Simulation summary

| crystal | space group | case | functional | remark | result |
|---|---|---|---|---|---|
| MgCdS2 | P3m1 | (11-20) surface, 6.2 Å film | revPBE+D3 | doubtful: it includes the strain energy of another functional's geometry | surface energy 0.73 J/m^2 |
| PtSSe | P3m1 | point defect Bi(Se) (site 2 of 5), 6.67% Bi | PBE+D3(BJ) | - | N(E) within ~0.4 eV of EF 0.244 states/eV per atom |